* Pt1 Zr1 (0 1 0) [Cmcm]: r²SCAN surface energy per unit area 1.7 J/m^2